DFT results

LaTi2Si2C in P4/mmm by LAK → DOS near EF (about ±0.2 eV) 0.387 states/eV per atom
Mg2Co3As (magnesium cobalt arsenide) in R-3m by GGA-PBEsol → DOS near EF (about ±0.2 eV) 0.849 states/eV per atom, spin polarisation in the vicinity of the Fermi level -53.84 %, arithmetic mean of the Voigt and Reuss shear moduli 73.98 GPa, modulus of elasticity (Hill average) 189.2 GPa, elastic constant C11 238.9 GPa, elastic constant C12 90.23 GPa
Ru-Ir compound Ru3Ir in Pmm2, lattice fixed to that of Ru3Ni by r2SCAN+rVV10 → DOS near EF (about ±0.2 eV) 0.689 states/eV per atom, average band velocity magnitude at EF 6.644 10⁵ m/s, orientationally averaged unscreened plasma frequency 8.820 eV, product of resistivity and electron mean free path, averaged over directions 4.809 10⁻¹⁶ Ω m²
Ru-Cu compound RuCu8 in I4/mmm, lattice fixed to that of RuNi8 by r²SCAN → DOS near EF (about ±0.2 eV) 0.592 states/eV per atom
TaZrCN in R3m by LDA (VWN) → DOS near EF (about ±0.2 eV) 0.306 states/eV per atom, average band velocity magnitude at EF 7.321 10⁵ m/s
Al4N2PSb in Pm by MGGAC → DOS near EF (about ±0.2 eV) 0.105 states/eV per atom
Ce3GaN (cerium gallium nitride) in Pm-3m by HISS → DOS near EF (about ±0.2 eV) 0.322 states/eV per atom, spin polarisation in the vicinity of the Fermi level -2.70 %, highest spin magnetic moment among all atomic sites 0.971 Bohr magnetons
Sc2Hf3N4 (scandium hafnium nitride) in P-3m1 by BEEF-vdW → DOS near EF (about ±0.2 eV) 0.306 states/eV per atom
Mo-Ru-Al compound Mo2Ru3Al in Cmmm, lattice fixed to that of Nb2Ru3Al by r²SCAN → DOS near EF (about ±0.2 eV) 0.881 states/eV per atom, orientationally averaged unscreened plasma frequency 4.915 eV, product of resistivity and electron mean free path, averaged over directions 8.693 10⁻¹⁶ Ω m²
Ti3Si2 (titanium silicide) in P4/mbm by r²SCAN → DOS near EF (about ±0.2 eV) 0.762 states/eV per atom
La2ZrInO in P4/mmm by AM05 → DOS near EF (about ±0.2 eV) 0.946 states/eV per atom
BaAg2PtSi in I4mm by r2SCAN+rVV10 → DOS near EF (about ±0.2 eV) 0.513 states/eV per atom
NiCoS2 in P-4m2 by LAK (remark: not the ground state) → DOS near EF (about ±0.2 eV) 0.629 states/eV per atom, average band velocity magnitude at EF 3.273 10⁵ m/s, spin polarisation in the vicinity of the Fermi level 51.32 %, highest spin magnetic moment among all atomic sites 1.947 Bohr magnetons
BaRuTe (barium ruthenium telluride) in P-6m2 by optB86b-vdW → DOS near EF (about ±0.2 eV) 1.181 states/eV per atom
Sc2SbBi in P6_3/mmc, +0.5% equibiaxial strain in (0001) by DFT-LDA → DOS near EF (about ±0.2 eV) 0.240 states/eV per atom, E_strain 0.422 meV per atom, mean biaxial stress (tension positive) 0.519 GPa
MAX-phase Ti2AlN by rVV10 → DOS near EF (about ±0.2 eV) 0.478 states/eV per atom
Pt-Nb-V compound Pt4NbV3 in I4/mmm, lattice fixed to that of Co4NbV3 by HSE → DOS near EF (about ±0.2 eV) 0.447 states/eV per atom
Ca-Y-Pt-Zn compound CaY3Pt4Zn2 in C2, lattice fixed to that of CaY3Pt4Cd2 by GAM → DOS near EF (about ±0.2 eV) 0.569 states/eV per atom
CrMn2Ga in Fm-3m, +1.2% biaxial strain in the (001) plane by DFT-LDA → DOS near EF (about ±0.2 eV) 1.084 states/eV per atom, average band velocity magnitude at EF 2.390 10⁵ m/s, spin polarisation in the vicinity of the Fermi level -40.96 %, highest spin magnetic moment among all atomic sites 3.175 Bohr magnetons
Sc-Mo-Fe compound ScMoFe4 in F-43m by vdW-DF2 (remark: doubtful) → DOS near EF (about ±0.2 eV) 1.417 states/eV per atom, spin polarisation in the vicinity of the Fermi level 26.45 %, highest spin magnetic moment among all atomic sites 1.889 Bohr magnetons
MoPtS2Te2 in P3m1 by HSE → DOS near EF (about ±0.2 eV) 0.384 states/eV per atom, spin polarisation in the vicinity of the Fermi level 54.69 %, highest spin magnetic moment among all atomic sites 2.166 Bohr magnetons
HfTi2Cu2NiAl3 in Amm2 by HSE → DOS near EF (about ±0.2 eV) 0.330 states/eV per atom
YPdP (yttrium palladium phosphide) in P6_3/mmc, +1% equibiaxial strain in (0001) by GGA-PBEsol → DOS near EF (about ±0.2 eV) 0.360 states/eV per atom, E_strain 3.262 meV per atom, mean biaxial stress (tension positive) 2.668 GPa
InAuSb2 (indium gold antimonide) in P3m1, lattice fixed to that of InGaSb2 by BLYP → DOS near EF (about ±0.2 eV) 0.976 states/eV per atom, average band velocity magnitude at EF 3.705 10⁵ m/s
SrAgLaIn in P4mm by GGA-PBEsol → DOS near EF (about ±0.2 eV) 0.761 states/eV per atom, arithmetic mean of the Voigt and Reuss shear moduli 17.63 GPa, modulus of elasticity (Hill average) 46.22 GPa, elastic constant C11 53.44 GPa, elastic constant C12 29.17 GPa, elastic constant C13 37.13 GPa
LiTiCu4 in F-43m, on the lattice of LiZrCu4 by BEEF-vdW → DOS near EF (about ±0.2 eV) 0.813 states/eV per atom
Pt-Rh compound Pt3Rh in Pm-3m by HSE → DOS near EF (about ±0.2 eV) 1.308 states/eV per atom, average band velocity magnitude at EF 3.881 10⁵ m/s
HfAg2Au in I4/mmm by r²SCAN → DOS near EF (about ±0.2 eV) 0.499 states/eV per atom, average band velocity magnitude at EF 4.890 10⁵ m/s, arithmetic mean of the Voigt and Reuss shear moduli 38.35 GPa, modulus of elasticity (Hill average) 105.4 GPa, elastic constant C11 172.3 GPa, elastic constant C12 143.2 GPa
La-Y-Rh-Pd compound LaYRhPd in Amm2 by GGA-PBEsol → DOS near EF (about ±0.2 eV) 0.608 states/eV per atom, average band velocity magnitude at EF 4.356 10⁵ m/s, arithmetic mean of the Voigt and Reuss shear moduli 26.15 GPa, modulus of elasticity (Hill average) 71.47 GPa, orientationally averaged unscreened plasma frequency 4.031 eV, product of resistivity and electron mean free path, averaged over directions 14.83 10⁻¹⁶ Ω m²
Ru-Rh-Al compound RuRhAl in Cmcm, lattice fixed to that of RuCoAl by HSE → DOS near EF (about ±0.2 eV) 0.551 states/eV per atom
LaNiPdAs2 (lanthanum nickel palladium arsenide) in I-4m2, +1% equibiaxial strain in (110) by HSE → DOS near EF (about ±0.2 eV) 0.274 states/eV per atom, E_strain 1.934 meV per atom, mean biaxial stress (tension positive) 1.563 GPa
Zr2As (zirconium arsenide) in I4/mmm, lattice fixed to that of Ti2As by rev-vdW-DF2 → DOS near EF (about ±0.2 eV) 0.478 states/eV per atom